DFT results

Crystal; Symmetry; System; Method; Remark; Result; measured
La1 Mg1 Pd2 Si1; I-4m2; -; HSE06; without LO-TO splitting; highest optical phonon frequency at Γ 300 cm⁻¹; -
Nb1 Pt3 Ru6 Ta2; C2/m; P = 2 GPa; HSEsol; -; cell volume per atom 14 Å^3/atom; -
Cu1 Mg1 Ni1 Ti1; F-43m; -; PBEsol; -; E_form -0.2 eV atom⁻¹; -
RuO2; P42/mnm; -0.75% biaxial strain in the (001) plane; r²SCAN; -; εzz (z normal to the (001) plane) 0.541 %; -
chalcopyrite copper indium sulfide; -; (001) in-plane biaxial strain of -3%; r²SCAN; -; "minimum optical phonon frequency ω_min at the Γ point (imaginary modes negative) 70.97 cm⁻¹; lattice thermal conductivity at 300 K, averaged over x, y and z 9.520 W/m-K; κL (⊥ c, 300 K) 8.958 W/m-K; lattice thermal conductivity κL along c at 300 K 10.64 W/m-K; orientation-averaged phonon thermal conductivity at 300 K for isotopically pure material 9.562 W/m-K"; unstrained CuInS2 (chalcopyrite, I-42d): thermal conductivity 0.037 W/(cm K)
Ac2NOBr; I-4m2; -; r²SCAN; -; calculated electronic band gap 1.3 eV; -
Al4 As3 Ga1 N2; R3m; -; OFR2; doubtful: it includes the strain energy of another functional's geometry; E_form -0.5 eV atom⁻¹; -
N2 S1 Ti2; I4/mmm; -; r2SCAN+SOC; -; harmonic average of the effective mass of holes over crystal directions 0.437 m₀; -
ordered Sn0.25Ge0.5Si0.25O2; Immm; -; r²SCAN; -; "transverse wave speed cT in a polycrystalline solid 4.665 km s⁻¹; Debye temperature (elastic) 725.5 K"; -
NiAs-type titanium monoselenide; -; under biaxial strain of +2% in the (11-20) plane, other dimensions fixed; r²SCAN; -; "density of states N(E) averaged over approximately EF ± 0.2 eV 0.625 states/eV per atom; ΔE vs. the undeformed cell 12.03 meV/atom; ⟨σ∥⟩ (tension positive) 5.415 GPa"; -
Hf1 O4 Sn1; I41/amd; -; PBEsol; -; calculated minimum direct band gap 2.509 eV; -
zirconium disilicide; Cmcm; P = 6 GPa; r²SCAN; without LO-TO splitting; highest optical phonon frequency at Γ 477 cm⁻¹; -
V2MoAu; P4/mmm; -; r²SCAN; -; product of resistivity and electron mean free path in the ab plane 8.452 10⁻¹⁶ Ω m²; -
Ir1 Ni1 Ta1; Imm2; -; PBEsol; without LO-TO splitting; highest optical phonon frequency at Γ 215 cm⁻¹; -
Ba1 Ru1 Te1; P-6m2; -; PBEsol; -; minimum optical phonon frequency ω_min at the Γ point (imaginary modes negative) 66.95 cm⁻¹; -
stannite Cu2CdSiTe4; -; uniaxial strain ε = -3% along [100]; r²SCAN; -; cell volume per atom 28 Å^3/atom; -
Pd1 Sn1 Zr1; P63mc; -; MACE-MPA-0 (machine-learned potential); -; E_form -0.7 eV atom⁻¹; -
Na2 O1 P2 Pt2 S7; Cm; -; r²SCAN; doubtful: the cell and its end members may not have kept one structure; formation energy referenced to the I4/mcm phases of NaPtPS4 and NaPtPO4 13.10 meV/atom; -
AlPbO3; P-31m; -0.5% uniaxial strain along [11-20]; HSE06; -; "calculated minimum direct band gap 1.461 eV; ΔE vs. the undeformed cell 0.209 meV/atom; uniaxial stress (+ tensile, − compressive) -0.911 GPa"; -
Pd1 Ru1 Zn2; Cmmm; -; HSE06; -; cell volume per atom 14 Å^3/atom; -
As1 Ga4 In2 N1 P4; P1; (100) in-plane biaxial strain of +0.5%; HSE06; -; "cell length a 6.662 Å; unit-cell parameter b 6.711 Å; c-axis length 7.470 Å; theoretical density 4.824 g cm⁻³; mean NN distance 2.238 Å; shortest As–X distance (X in the first shell) 2.406 Å"; -
Se3 Ta1 Te1 W1; P3m1; (0001) in-plane biaxial strain of -1.5%; r2SCAN+rVV10; -; cell volume per atom 22 Å^3/atom; -
Be1 Cd1 Hg1 Se3; P3m1; -; r²SCAN; -; cell volume per atom 25 Å^3/atom; -
B1 C1 Ti1; P63/mmc; -; LDA; -; density of states N(E) averaged over approximately EF ± 0.2 eV 0.497 states/eV per atom; -